Relaxed structures from a DFT study of Ag on Mg's site in MgZn7Se8 (F-43m)

They can include metastable forms and reference structures, such as a clean host or a free molecule. Learned potentials proposed many of the starting structures, and made any amorphous part.

A periodic cell (1 Ag, 3 Mg, 32 Se and 28 Zn atoms, charge -1), relaxed in r2SCAN with forces of up to 0.19 eV/Å left:
64
Lattice="0 11.4043 0 -11.4043 0 0 0 0 11.4043" pbc="T T T"
Zn -8.559 2.844 0.029
Zn 0 5.7 0.001
Zn -2.839 8.562 0.026
Ag -0.009 11.4 0.011
Se -4.269 1.425 1.42
Se -1.421 4.271 1.421
Se -9.979 7.135 1.422
Se -7.128 9.983 1.419
Se -9.9 1.502 1.496
Se -7.143 4.256 1.461
Se -4.249 7.152 1.461
Se -1.5 9.904 1.501
Zn -8.558 0.028 2.839
Zn -11.379 2.837 2.841
Zn -5.693 2.846 2.842
Zn -8.563 5.697 2.838
Zn -2.842 5.698 2.84
Zn -5.708 8.556 2.839
Zn -0.027 8.562 2.841
Zn -2.849 11.375 2.841
Se -7.148 1.469 4.249
Se -1.461 7.15 4.248
Se -1.423 1.423 4.265
Se -9.94 4.252 4.251
Se -4.268 4.278 4.271
Se -7.126 7.124 4.266
Se -4.254 9.937 4.25
Se -9.972 9.981 4.264
Mg -5.699 0.003 5.699
Zn -8.569 2.836 5.705
Zn -2.841 2.843 5.695
Mg -11.399 5.706 5.7
Zn -5.701 5.698 5.699
Zn -8.552 8.559 5.691
Zn -2.837 8.558 5.703
Zn -11.402 11.399 5.696
Se -9.982 1.422 7.131
Se -4.25 1.468 7.148
Se -7.127 4.27 7.121
Se -1.457 4.251 7.142
Se -4.266 7.126 7.121
Se -7.146 9.941 7.149
Se -1.419 9.982 7.129
Se -9.93 7.154 7.15
Zn -2.837 0.029 8.559
Zn -5.714 2.833 8.56
Zn -0.026 2.839 8.562
Zn -8.559 5.686 8.559
Zn -2.837 5.696 8.552
Zn -11.378 8.557 8.564
Zn -5.689 8.556 8.554
Zn -8.561 11.378 8.562
Se -1.497 1.504 9.904
Se -4.253 4.251 9.93
Se -7.151 7.154 9.931
Se -9.905 9.908 9.903
Se -7.133 1.423 9.982
Se -9.978 4.269 9.979
Se -1.424 7.131 9.976
Se -4.262 9.981 9.972
Zn -2.846 2.844 11.377
Mg -5.698 5.706 11.398
Zn -8.562 8.562 11.378
Zn -5.697 11.399 11.4

A periodic cell (1 Ag, 3 Mg, 32 Se and 28 Zn atoms, charge +1, atomic moments summing to 1.5 μB), relaxed in r2SCAN with forces of up to 0.17 eV/Å left:
64
Lattice="0 11.4043 0 -11.4043 0 0 0 0 11.4043" pbc="T T T"
Ag 0 -0.001 0.009
Zn -2.847 2.838 0.021
Mg -5.698 5.706 -0.001
Zn -2.853 8.545 0.028
Zn -8.565 8.556 0.023
Se -4.271 1.417 1.425
Se -1.425 4.286 1.421
Se -9.987 7.132 1.427
Se -7.116 9.98 1.42
Se -9.893 1.516 1.456
Se -7.15 4.25 1.464
Se -4.25 7.154 1.466
Se -1.487 9.922 1.489
Zn -5.698 2.844 2.848
Zn -0.03 2.84 2.844
Zn -8.562 5.697 2.846
Zn -8.565 11.378 2.838
Zn -2.858 5.706 2.86
Zn -5.701 8.542 2.86
Zn -0.027 8.545 2.854
Zn -2.866 11.379 2.857
Se -7.171 1.459 4.224
Se -9.946 4.231 4.228
Se -1.426 1.414 4.266
Se -4.274 4.27 4.276
Se -7.134 7.122 4.274
Se -1.463 7.152 4.251
Se -4.252 9.937 4.253
Se -9.986 9.978 4.263
Zn -11.398 0.001 5.696
Mg -5.699 0.002 5.699
Zn -8.562 2.84 5.694
Zn -2.844 2.841 5.696
Mg -11.403 5.704 5.701
Zn -5.704 5.695 5.699
Zn -2.855 8.543 5.699
Zn -8.558 8.557 5.69
Se -9.971 1.424 7.119
Se -7.126 4.271 7.115
Se -4.273 7.122 7.127
Se -1.418 9.98 7.119
Se -4.222 1.458 7.17
Se -1.458 4.241 7.154
Se -9.941 7.181 7.169
Se -7.151 9.936 7.151
Zn -8.528 0.01 8.53
Zn -5.7 2.842 8.545
Zn -11.378 2.865 8.535
Zn -8.549 5.703 8.541
Zn -2.843 5.697 8.55
Zn -5.691 8.555 8.553
Zn -0.025 8.556 8.57
Zn -2.841 11.374 8.565
Se -1.457 1.503 9.897
Se -4.229 4.23 9.937
Se -7.17 7.178 9.937
Se -9.899 9.947 9.899
Se -7.117 1.43 9.968
Se -9.967 4.29 9.966
Se -1.428 7.13 9.987
Se -4.266 9.975 9.987
Zn -5.7 0.003 11.396
Zn -8.524 2.88 11.376
Zn -11.397 5.699 11.4

A periodic cell (1 Ag, 3 Mg, 32 Se and 28 Zn atoms, charge +3), relaxed in r2SCAN with forces of up to 0.17 eV/Å left:
64
Lattice="0 11.4043 0 -11.4043 0 0 0 0 11.4043" pbc="T T T"
Zn -2.854 2.833 0.035
Mg -5.704 5.704 0.005
Zn -2.874 8.543 0.026
Zn -8.568 8.555 0.034
Se -4.281 1.417 1.425
Se -1.426 4.282 1.423
Se -9.996 7.136 1.418
Se -7.121 9.977 1.427
Se -9.902 1.499 1.451
Se -7.171 4.246 1.458
Se -4.248 7.153 1.471
Se -1.474 9.936 1.473
Zn -0.035 2.837 2.849
Zn -8.576 5.698 2.845
Zn -5.725 2.843 2.85
Zn -2.873 5.692 2.87
Zn -5.7 8.529 2.872
Zn -0.025 8.538 2.867
Zn -8.566 11.369 2.853
Zn -2.877 11.378 2.865
Se -7.183 1.464 4.229
Se -9.948 4.231 4.221
Se -1.475 7.156 4.247
Se -1.43 1.416 4.265
Se -4.292 4.265 4.28
Se -7.146 7.123 4.277
Se -4.25 9.931 4.253
Se -9.995 9.984 4.27
Zn -0.006 0.008 5.708
Zn -2.856 2.843 5.7
Zn -8.566 2.853 5.695
Zn -5.725 5.692 5.71
Mg -0.008 5.705 5.7
Zn -2.871 8.531 5.71
Zn -8.573 8.552 5.702
Mg -5.703 11.4 5.699
Se -9.973 1.434 7.114
Se -7.137 4.279 7.127
Se -4.29 7.122 7.14
Se -1.428 9.982 7.119
Se -4.223 1.462 7.172
Se -1.471 4.248 7.158
Se -9.946 7.182 7.175
Se -7.166 9.94 7.154
Zn -8.53 0.031 8.529
Zn -11.384 2.871 8.525
Zn -5.684 2.866 8.541
Zn -8.567 5.707 8.556
Zn -2.852 5.707 8.565
Zn -5.723 8.55 8.561
Zn -0.033 8.559 8.564
Zn -2.858 11.368 8.566
Se -1.452 1.499 9.9
Se -4.219 4.234 9.945
Se -7.184 7.176 9.943
Se -9.9 9.959 9.899
Se -7.11 1.446 9.955
Se -9.977 4.285 9.968
Se -1.426 7.144 9.99
Se -4.282 9.979 9.988
Ag -11.397 0.006 11.396
Zn -5.725 0.006 11.398
Zn -8.537 2.866 11.368
Zn -0.006 5.693 11.397

A periodic cell (1 Ag, 3 Mg, 32 Se and 28 Zn atoms, charge +3, atomic moments summing to 1.4 μB), relaxed in r2SCAN with forces of up to 0.16 eV/Å left:
64
Lattice="0 11.4043 0 -11.4043 0 0 0 0 11.4043" pbc="T T T"
Ag -11.37 0.02 0.026
Zn -2.874 2.857 0.042
Zn -8.544 8.531 0.038
Se -4.28 1.421 1.426
Se -1.422 4.288 1.422
Se -9.98 7.124 1.423
Se -1.502 9.918 1.427
Se -7.111 9.977 1.425
Se -9.876 1.524 1.461
Se -7.144 4.257 1.467
Se -4.241 7.158 1.479
Zn -0.028 2.851 2.842
Zn -8.56 5.697 2.85
Zn -0.005 8.545 2.835
Zn -8.548 11.378 2.841
Zn -2.869 11.395 2.847
Zn -5.705 2.844 2.854
Zn -2.864 5.684 2.865
Zn -5.714 8.534 2.867
Se -7.162 1.463 4.229
Se -9.94 4.239 4.227
Se -1.468 7.178 4.225
Se -4.23 9.931 4.234
Se -1.419 1.419 4.257
Se -4.273 4.266 4.284
Se -7.136 7.126 4.283
Se -9.982 9.984 4.254
Zn -8.552 2.85 5.684
Zn -2.839 2.838 5.701
Zn -5.707 5.694 5.698
Mg -0.006 5.71 5.695
Zn -2.862 8.537 5.713
Zn -8.564 8.561 5.697
Mg -5.692 11.399 5.696
Zn 0.001 11.4 5.69
Se -9.966 1.432 7.114
Se -7.124 4.278 7.115
Se -4.275 7.122 7.132
Se -1.416 9.988 7.122
Se -4.218 1.462 7.169
Se -1.442 4.229 7.169
Se -9.941 7.188 7.17
Se -7.165 9.951 7.162
Zn -8.54 0.028 8.544
Zn -5.695 2.853 8.534
Zn -8.55 5.707 8.534
Zn -2.852 5.682 8.546
Zn -5.716 8.544 8.545
Zn -11.367 2.846 8.555
Zn -0.034 8.551 8.562
Zn -2.856 11.37 8.558
Se -1.479 1.489 9.946
Se -4.23 4.232 9.937
Se -7.168 7.171 9.935
Se -9.897 9.927 9.934
Se -7.105 1.439 9.974
Se -9.961 4.296 9.972
Se -1.427 7.123 9.975
Se -4.28 9.975 9.973
Zn -8.514 2.888 11.376
Mg -5.694 5.707 11.399
Zn -0.003 5.696 11.4
Zn -2.895 8.509 11.383
Zn -5.705 11.394 11.402

A periodic cell (1 Ag, 3 Mg, 32 Se and 28 Zn atoms, atomic moments summing to 0.7 μB), relaxed in r2SCAN with forces of up to 0.16 eV/Å left:
64
Lattice="0 11.4043 0 -11.4043 0 0 0 0 11.4043" pbc="T T T"
Zn -2.848 8.546 0.028
Ag -0.003 11.4 0.005
Se -4.263 1.427 1.42
Se -1.426 4.285 1.416
Se -9.972 7.137 1.424
Se -7.115 9.976 1.418
Se -9.892 1.514 1.452
Se -7.148 4.248 1.466
Se -4.248 7.15 1.469
Se -1.495 9.913 1.495
Zn -5.689 2.842 2.842
Zn -0.018 2.835 2.829
Zn -8.556 5.702 2.843
Zn -0.03 8.547 2.842
Zn -8.568 11.388 2.826
Zn -2.858 11.377 2.846
Zn -2.848 5.702 2.858
Zn -5.695 8.55 2.857
Se -7.168 1.459 4.223
Se -9.942 4.231 4.228
Se -1.422 1.414 4.266
Se -4.271 4.271 4.276
Se -7.126 7.125 4.274
Se -1.461 7.153 4.256
Se -4.246 9.938 4.259
Se -9.984 9.976 4.262
Zn -11.392 0.004 5.702
Mg -5.698 0.006 5.698
Zn -8.56 2.837 5.7
Zn -2.834 2.845 5.695
Mg -11.396 5.704 5.699
Zn -5.695 5.7 5.701
Zn -8.546 8.567 5.692
Zn -2.839 8.555 5.712
Se -9.967 1.424 7.135
Se -7.124 4.272 7.115
Se -1.454 4.251 7.148
Se -4.264 7.128 7.127
Se -7.14 9.941 7.15
Se -1.411 9.989 7.136
Se -4.224 1.462 7.161
Se -9.933 7.176 7.158
Zn -11.403 2.859 8.549
Zn -5.688 2.854 8.547
Zn -8.54 5.71 8.545
Zn -2.831 0.004 8.58
Zn -2.832 5.706 8.553
Zn -11.392 8.567 8.577
Zn -5.68 8.56 8.552
Zn -8.534 11.387 8.553
Se -1.473 1.525 9.923
Se -4.243 4.261 9.933
Se -7.137 7.159 9.93
Se -9.878 9.924 9.927
Se -7.109 1.429 9.965
Se -9.967 4.29 9.964
Se -1.417 7.136 9.984
Se -4.259 9.979 9.986
Zn -5.69 0.004 11.401
Zn -8.523 2.875 11.378
Zn -2.857 2.857 11.391
Zn -11.391 5.705 11.403
Mg -5.698 5.705 11.402
Zn -8.538 8.54 11.392

A periodic cell (1 Ag, 3 Mg, 32 Se and 28 Zn atoms, charge +2, atomic moments summing to 0.7 μB), relaxed in r2SCAN with forces of up to 0.17 eV/Å left:
64
Lattice="0 11.4043 0 -11.4043 0 0 0 0 11.4043" pbc="T T T"
Ag -11.394 0.009 0.006
Zn -2.852 2.839 0.03
Mg -5.698 5.704 -0.001
Zn -8.563 8.548 0.033
Zn -2.865 8.534 0.027
Se -4.272 1.417 1.425
Se -1.421 4.288 1.422
Se -9.986 7.128 1.428
Se -7.113 9.981 1.422
Se -9.892 1.512 1.454
Se -7.153 4.246 1.463
Se -4.248 7.152 1.473
Se -1.476 9.928 1.477
Zn -5.704 2.84 2.845
Zn -0.032 2.839 2.842
Zn -8.56 5.694 2.846
Zn -8.563 11.371 2.84
Zn -2.862 5.699 2.863
Zn -5.7 8.538 2.863
Zn -0.028 8.536 2.853
Zn -2.867 11.377 2.853
Se -7.171 1.459 4.223
Se -9.942 4.23 4.225
Se -1.465 7.152 4.25
Se -1.422 1.414 4.264
Se -4.277 4.266 4.279
Se -7.135 7.123 4.277
Se -4.249 9.938 4.25
Se -9.987 9.977 4.262
Zn -11.397 0.002 5.695
Zn -8.557 2.842 5.688
Zn -2.846 2.837 5.694
Zn -5.708 5.693 5.699
Mg 0 5.704 5.7
Zn -2.861 8.539 5.695
Zn -8.562 8.554 5.695
Mg -5.699 11.402 5.699
Se -9.969 1.432 7.114
Se -7.125 4.274 7.116
Se -4.275 7.125 7.13
Se -1.419 9.984 7.118
Se -4.217 1.46 7.172
Se -1.461 4.244 7.153
Se -9.942 7.186 7.175
Se -7.156 9.94 7.154
Zn -8.53 0.024 8.528
Zn -11.376 2.871 8.527
Zn -5.69 2.852 8.541
Zn -8.546 5.709 8.54
Zn -2.85 5.696 8.551
Zn -5.702 8.551 8.553
Zn -0.034 8.558 8.569
Zn -2.844 11.371 8.566
Se -1.451 1.51 9.906
Se -4.225 4.233 9.942
Se -7.169 7.178 9.942
Se -9.892 9.951 9.908
Se -7.11 1.439 9.964
Se -9.961 4.29 9.963
Se -1.426 7.132 9.99
Se -4.265 9.976 9.989
Zn -5.706 0.005 11.393
Zn -8.526 2.875 11.371
Zn -11.394 5.693 11.394

A periodic cell (1 Ag, 3 Mg, 32 Se and 28 Zn atoms, charge +2, atomic moments summing to 2.2 μB), relaxed in r2SCAN with forces of up to 0.15 eV/Å left:
64
Lattice="0 11.4043 0 -11.4043 0 0 0 0 11.4043" pbc="T T T"
Ag -11.394 0.012 0.03
Zn -2.863 2.855 0.043
Zn -8.546 8.538 0.044
Se -4.276 1.417 1.425
Se -9.876 1.526 1.45
Se -1.422 4.289 1.423
Se -9.983 7.123 1.425
Se -1.508 9.893 1.436
Se -7.111 9.979 1.423
Se -7.142 4.257 1.464
Se -4.251 7.15 1.48
Zn -0.022 2.848 2.839
Zn -0.015 8.537 2.844
Zn -8.553 11.379 2.839
Zn -2.862 11.386 2.845
Zn -5.7 2.843 2.851
Zn -8.557 5.697 2.851
Zn -2.863 5.682 2.866
Zn -5.718 8.537 2.867
Se -7.165 1.459 4.224
Se -9.942 4.235 4.226
Se -1.471 7.166 4.235
Se -4.235 9.931 4.236
Se -1.423 1.418 4.258
Se -4.279 4.268 4.282
Se -7.134 7.122 4.281
Se -9.983 9.977 4.257
Mg -5.695 0 5.695
Zn -2.843 2.844 5.7
Zn -8.541 2.858 5.685
Mg -11.402 5.708 5.695
Zn -5.699 5.701 5.703
Zn -2.862 8.538 5.711
Zn -8.556 8.557 5.7
Zn -0.003 11.397 5.69
Se -9.965 1.435 7.109
Se -7.119 4.281 7.12
Se -4.275 7.125 7.134
Se -1.419 9.983 7.119
Se -4.219 1.458 7.166
Se -1.449 4.239 7.161
Se -9.945 7.184 7.168
Se -7.162 9.95 7.161
Zn -8.541 0.025 8.542
Zn -11.373 2.859 8.54
Zn -5.692 2.852 8.539
Zn -8.548 5.708 8.538
Zn -2.848 5.694 8.549
Zn -5.705 8.553 8.55
Zn -0.029 8.556 8.566
Zn -2.846 11.376 8.564
Se -1.475 1.503 9.929
Se -4.226 4.234 9.937
Se -7.169 7.176 9.937
Se -9.901 9.926 9.932
Se -7.105 1.436 9.972
Se -9.965 4.296 9.971
Se -1.428 7.125 9.977
Se -4.274 9.975 9.975
Zn -8.512 2.889 11.374
Mg -5.697 5.706 11.397
Zn -0.005 5.701 11.399
Zn -2.897 8.505 11.391
Zn -5.698 11.396 11.399

A periodic cell (1 Ag, 7 Mg, 64 Se and 56 Zn atoms, charge -1), relaxed in r2SCAN:
128
Lattice="-11.4043 0 11.4043 0 11.4043 11.4043 -11.4043 11.4043 0" pbc="T T T"
Mg -5.702 5.702 0.002
Zn -5.697 2.849 2.846
Zn -8.56 5.714 2.846
Se -4.277 4.278 4.278
Se -7.128 7.13 4.278
Se -9.976 9.979 4.273
Se -12.834 12.832 4.272
Mg -5.704 0 5.705
Zn -8.56 2.848 5.711
Mg -11.403 5.701 5.704
Zn -5.703 5.707 5.704
Mg 0 5.702 5.704
Zn -8.56 8.565 5.697
Zn -11.405 11.408 5.687
Mg -5.7 11.404 5.704
Zn -14.25 14.252 5.697
Se -7.128 4.279 7.13
Se -4.276 7.13 7.13
Se -12.832 9.979 7.127
Se -9.978 12.832 7.126
Se -9.942 7.162 7.16
Se -7.16 9.944 7.162
Se -15.649 12.868 7.161
Se -12.867 15.649 7.162
Zn -8.549 11.411 8.55
Zn -8.56 5.701 8.562
Zn -11.407 8.553 8.55
Zn -5.695 8.565 8.561
Zn -14.259 11.406 8.552
Zn -17.114 14.253 8.561
Zn -11.402 14.262 8.551
Zn -14.249 17.117 8.561
Se -7.158 7.162 9.944
Se -9.943 9.946 9.944
Se -12.862 12.865 9.947
Se -15.647 15.649 9.943
Se -9.975 4.273 9.979
Se -12.83 7.126 9.98
Se -15.684 9.98 9.98
Se -4.27 9.978 9.979
Se -18.538 12.834 9.979
Se -7.124 12.832 9.979
Se -9.978 15.686 9.979
Se -12.832 18.539 9.979
Ag -11.407 0.01 11.405
Zn -11.404 5.688 11.407
Mg -5.702 5.702 11.405
Zn -14.26 8.553 11.404
Zn -8.549 8.552 11.407
Zn -17.124 11.409 11.407
Mg -11.403 11.403 11.405
Zn -5.686 11.407 11.405
Zn -19.97 14.248 11.437
Zn -14.258 14.262 11.409
Zn -8.55 14.262 11.403
Zn -11.405 17.127 11.407
Zn -14.246 19.972 11.436
Se -12.832 4.271 12.834
Se -9.977 7.127 12.833
Se -18.538 9.978 12.833
Se -7.125 9.978 12.833
Se -15.684 12.833 12.833
Se -4.271 12.833 12.834
Se -12.832 15.685 12.834
Se -9.977 18.541 12.834
Se -15.649 7.162 12.867
Se -12.865 9.946 12.866
Se -21.321 12.892 12.894
Se -9.945 12.865 12.864
Se -7.162 15.65 12.868
Se -18.554 15.661 12.87
Se -15.661 18.554 12.869
Se -12.891 21.323 12.893
Zn -17.113 8.564 14.25
Zn -19.968 11.437 14.247
Zn -22.781 14.246 14.247
Zn -11.434 19.973 14.249
Zn -14.247 22.782 14.245
Zn -14.249 5.699 14.25
Zn -11.402 8.553 14.261
Zn -14.259 11.411 14.261
Zn -8.55 11.406 14.26
Zn -17.112 14.265 14.264
Zn -11.407 14.262 14.26
Zn -19.953 17.105 14.262
Zn -14.262 17.116 14.264
Zn -17.103 19.954 14.262
Se -15.647 9.943 15.649
Se -9.941 15.649 15.649
Se -12.865 7.161 15.651
Se -9.977 9.979 15.685
Se -12.83 12.832 15.687
Se -18.551 12.868 15.663
Se -7.16 12.867 15.651
Se -21.345 15.66 15.66
Se -15.681 15.683 15.684
Se -18.532 18.532 15.684
Se -12.866 18.554 15.663
Se -15.66 21.346 15.661
Zn -14.248 8.564 17.115
Zn -11.404 11.407 17.127
Zn -19.952 14.264 17.102
Zn -14.261 14.264 17.114
Zn -17.107 17.109 17.109
Zn -19.954 19.956 17.114
Zn -14.261 19.955 17.104
Se -12.831 9.977 18.541
Se -9.976 12.833 18.542
Se -18.531 15.682 18.533
Se -15.682 18.532 18.534
Se -15.66 12.868 18.554
Se -12.868 15.661 18.557
Se -21.346 18.555 18.555
Se -18.556 21.346 18.558
Zn -14.244 11.437 19.969
Zn -11.433 14.249 19.972
Zn -17.101 14.263 19.953
Zn -19.952 17.116 19.954
Zn -14.26 17.105 19.954
Zn -22.779 19.971 19.973
Zn -17.113 19.956 19.955
Zn -19.97 22.782 19.973
Se -12.892 12.894 21.322
Se -15.658 15.661 21.346
Se -18.553 18.555 21.348
Se -21.323 21.323 21.326
Zn -14.245 14.247 22.781
Zn -19.969 19.973 22.782

The host's own cell (MgZn7Se8), relaxed in HSE06 with the lattice held:
{"group": "F-43m", "cell": {"a": 11.404}, "sites": [["Mg", "4a", 0, 0, 0], ["Se", "16e", 0.1251, 0.1251, 0.3749], ["Se", "16e", 0.1277, 0.1277, 0.8723], ["Zn", "4b", 0, 0, 0.5], ["Zn", "24g", 0, 0.25, 0.25]]}

A periodic cell (1 Ag, 3 Mg, 32 Se and 28 Zn atoms, charge +1, net moment 2 μB), relaxed in HSE06 with forces of up to 0.16 eV/Å left:
64
Lattice="0 11.4043 0 -11.4043 0 0 0 0 11.4043" pbc="T T T"
Zn -2.851 2.844 0.032
Zn -2.857 8.544 0.024
Zn -8.557 8.55 0.032
Ag -0.012 11.389 0.02
Se -4.27 1.417 1.427
Se -9.909 1.496 1.437
Se -1.423 4.281 1.419
Se -9.985 7.133 1.426
Se -7.122 9.979 1.42
Se -7.15 4.254 1.451
Se -4.258 7.144 1.462
Se -1.469 9.933 1.467
Zn -0.037 2.843 2.847
Zn -5.697 2.85 2.844
Zn -8.554 5.705 2.844
Zn -8.558 11.369 2.844
Zn -2.859 5.699 2.858
Zn -5.704 8.543 2.858
Zn -0.025 8.545 2.855
Zn -2.861 11.375 2.856
Se -7.165 1.458 4.23
Se -9.946 4.236 4.23
Se -1.429 1.415 4.268
Se -4.276 4.267 4.277
Se -7.133 7.124 4.277
Se -1.461 7.143 4.258
Se -4.26 9.939 4.259
Se -9.983 9.975 4.266
Zn -2.843 2.848 5.696
Zn -8.551 2.85 5.697
Zn -5.702 5.698 5.699
Mg 0.001 5.704 5.7
Zn -2.86 8.541 5.702
Zn -8.553 8.558 5.693
Zn -11.403 11.401 5.695
Mg -5.7 11.402 5.698
Se -9.97 1.427 7.111
Se -7.124 4.278 7.123
Se -4.278 7.121 7.132
Se -1.423 9.976 7.12
Se -4.23 1.456 7.164
Se -1.451 4.25 7.153
Se -9.943 7.172 7.163
Se -7.149 9.947 7.151
Zn -8.525 0.025 8.525
Zn -5.698 2.85 8.546
Zn -11.368 2.872 8.527
Zn -8.548 5.705 8.546
Zn -2.844 5.703 8.552
Zn -5.693 8.555 8.551
Zn -0.034 8.552 8.56
Zn -2.846 11.366 8.558
Se -1.437 1.49 9.913
Se -4.234 4.237 9.942
Se -7.163 7.169 9.942
Se -9.913 9.963 9.913
Se -7.112 1.428 9.969
Se -9.97 4.29 9.97
Se -1.428 7.133 9.984
Se -4.268 9.973 9.983
Zn -8.522 2.878 11.367
Zn -11.401 5.705 11.4
Mg -5.697 5.706 11.401
Zn -5.696 11.402 11.4

A periodic cell (1 Ag, 3 Mg, 32 Se and 28 Zn atoms, charge -1), relaxed in HSE06:
64
Lattice="0 11.4043 0 -11.4043 0 0 0 0 11.4043" pbc="T T T"
Zn -8.56 2.842 0.022
Zn -2.84 8.559 0.02
Ag -0.01 11.395 0.01
Se -4.27 1.427 1.422
Se -1.424 4.272 1.422
Se -9.974 7.132 1.422
Se -7.129 9.977 1.422
Se -9.914 1.488 1.481
Se -7.142 4.259 1.455
Se -4.253 7.148 1.458
Se -1.49 9.912 1.489
Zn -8.561 0.023 2.838
Zn -11.381 2.837 2.839
Zn -5.698 2.848 2.845
Zn -8.555 5.701 2.844
Zn -2.846 5.697 2.846
Zn -5.705 8.553 2.846
Zn -0.02 8.56 2.841
Zn -2.844 11.379 2.841
Se -1.423 1.426 4.269
Se -7.146 1.462 4.251
Se -9.941 4.254 4.251
Se -4.272 4.277 4.272
Se -7.125 7.127 4.272
Se -1.458 7.149 4.252
Se -4.255 9.941 4.253
Se -9.972 9.978 4.268
Mg -5.698 0.002 5.697
Zn -8.558 2.844 5.704
Zn -2.844 2.847 5.698
Mg -11.398 5.705 5.697
Zn -5.702 5.699 5.7
Zn -8.552 8.556 5.698
Zn -2.847 8.554 5.704
Zn 0.001 11.4 5.7
Se -9.975 1.425 7.128
Se -4.251 1.462 7.146
Se -7.126 4.275 7.124
Se -1.454 4.258 7.142
Se -4.273 7.127 7.123
Se -9.938 7.15 7.146
Se -7.143 9.945 7.143
Se -1.423 9.977 7.128
Zn -2.838 0.023 8.561
Zn -5.706 2.843 8.555
Zn -0.021 2.84 8.56
Zn -8.555 5.696 8.555
Zn -2.845 5.7 8.552
Zn -11.378 8.561 8.563
Zn -5.697 8.555 8.552
Zn -8.561 11.377 8.56
Se -1.482 1.488 9.914
Se -4.253 4.254 9.938
Se -7.147 7.15 9.938
Se -9.916 9.921 9.915
Se -7.129 1.425 9.974
Se -9.974 4.273 9.974
Se -1.423 7.131 9.972
Se -4.268 9.978 9.972
Zn -2.841 2.839 11.377
Mg -5.697 5.705 11.397
Zn 0.001 5.7 11.403
Zn -8.563 8.562 11.377
Zn -5.7 11.4 11.402

A periodic cell (1 Ag, 3 Mg, 32 Se and 28 Zn atoms, net moment 1 μB), relaxed in HSE06:
64
Lattice="0 11.4043 0 -11.4043 0 0 0 0 11.4043" pbc="T T T"
Mg -5.705 5.701 0.003
Zn -8.522 8.523 0.005
Zn -2.854 8.548 0.028
Se -4.272 1.426 1.425
Se -9.901 1.472 1.423
Se -1.432 4.284 1.416
Se -9.975 7.128 1.426
Se -7.103 9.963 1.422
Se -7.163 4.238 1.451
Se -4.256 7.14 1.465
Se -1.474 9.925 1.474
Zn -5.707 2.836 2.841
Zn -0.041 2.823 2.815
Zn -8.565 5.692 2.842
Zn -0.031 8.546 2.84
Zn -8.558 11.355 2.826
Zn -2.858 11.369 2.839
Zn -2.851 5.699 2.865
Zn -5.694 8.537 2.87
Se -7.181 1.447 4.224
Se -9.957 4.215 4.218
Se -1.429 1.41 4.263
Se -4.279 4.264 4.271
Se -7.136 7.116 4.274
Se -1.454 7.148 4.264
Se -4.253 9.943 4.265
Se -9.985 9.97 4.267
Mg -5.702 0.01 5.692
Zn -8.573 2.83 5.701
Zn -2.839 2.847 5.694
Mg -11.385 5.704 5.695
Zn -5.701 5.695 5.697
Zn -8.552 8.558 5.696
Zn -2.839 8.559 5.72
Zn -11.398 11.402 5.703
Se -9.981 1.422 7.138
Se -7.137 4.27 7.108
Se -1.449 4.263 7.136
Se -4.272 7.129 7.122
Se -7.145 9.952 7.141
Se -1.413 9.991 7.149
Se -4.236 1.457 7.152
Se -9.947 7.177 7.166
Zn -8.533 0.001 8.55
Zn -5.692 2.862 8.536
Zn -8.546 5.707 8.541
Zn -2.839 5.712 8.547
Zn -5.692 8.56 8.547
Zn -2.833 0.02 8.586
Zn -0.017 2.861 8.553
Zn -11.395 8.585 8.597
Se -4.26 4.273 9.932
Se -7.136 7.145 9.934
Se -7.101 1.429 9.96
Se -1.472 1.526 9.953
Se -9.975 4.289 9.959
Se -1.421 7.138 9.982
Se -9.862 9.943 9.964
Se -4.264 9.977 9.977
Zn -8.531 2.866 11.35
Zn -2.881 2.875 11.395
Zn -11.397 5.707 11.401
Zn -5.689 11.402 11.401
Ag -0.01 11.393 11.374

A periodic cell (1 Ag, 3 Mg, 32 Se and 28 Zn atoms, charge +3), relaxed in HSE06 with forces of up to 0.21 eV/Å left:
64
Lattice="0 11.4043 0 -11.4043 0 0 0 0 11.4043" pbc="T T T"
Zn -2.854 2.832 0.04
Mg -5.704 5.704 0.01
Zn -0.009 5.7 0
Zn -2.865 8.547 0.029
Zn -8.573 8.559 0.04
Se -4.271 1.412 1.427
Se -9.921 1.479 1.433
Se -1.426 4.276 1.42
Se -9.999 7.142 1.427
Se -7.129 9.985 1.42
Se -1.448 9.97 1.44
Se -7.164 4.245 1.456
Se -4.257 7.151 1.464
Zn -5.709 2.844 2.846
Zn -0.041 2.835 2.846
Zn -8.569 5.702 2.843
Zn -2.865 5.698 2.86
Zn -5.706 8.542 2.861
Zn -0.041 8.546 2.859
Zn -8.57 11.362 2.851
Zn -2.869 11.373 2.861
Se -7.175 1.461 4.228
Se -9.949 4.233 4.227
Se -1.432 1.416 4.263
Se -4.284 4.271 4.277
Se -7.142 7.127 4.274
Se -1.471 7.149 4.255
Se -4.261 9.938 4.256
Se -9.998 9.975 4.264
Zn -0.009 -0.001 5.701
Zn -8.562 2.848 5.7
Zn -2.853 2.845 5.697
Zn -5.717 5.697 5.706
Mg -0.017 5.704 5.7
Zn -2.866 8.542 5.704
Zn -8.567 8.556 5.7
Mg -5.703 11.395 5.7
Se -9.985 1.431 7.114
Se -7.13 4.279 7.127
Se -4.282 7.127 7.135
Se -1.427 9.983 7.125
Se -4.231 1.463 7.17
Se -1.464 4.248 7.157
Se -9.949 7.177 7.171
Se -7.16 9.945 7.156
Zn -8.538 0.033 8.53
Zn -11.387 2.865 8.535
Zn -5.7 2.852 8.554
Zn -8.564 5.704 8.557
Zn -2.85 5.707 8.561
Zn -5.708 8.555 8.56
Zn -0.04 8.56 8.567
Zn -2.858 11.362 8.565
Se -1.441 1.476 9.92
Se -4.229 4.234 9.943
Se -7.177 7.178 9.945
Se -9.921 9.978 9.917
Se -7.121 1.43 9.974
Se -9.986 4.286 9.973
Se -1.43 7.143 9.989
Se -4.271 9.977 9.991
Ag -11.403 0.003 11.399
Zn -5.711 0 11.403
Zn -8.544 2.865 11.37
